{"formula": "single C adatom on the Au(111) surface", "xc": "r2SCAN+rVV10", "shortest interatomic distance to Au at the equilibrium adsorption site (lowest in energy) [Å]": 1.99, "perpendicular height over the clean surface's highest atom, in the most favorable site [Å]": 0.81, "net atomic charge from Bader analysis at the most stable site [e]": -0.29, "magnitude of the adatom's Hirshfeld magnetic moment (spin only) at the lowest-energy site [Bohr magnetons]": 0.00, "ΔE(hcp − fcc) [eV]": 0.050}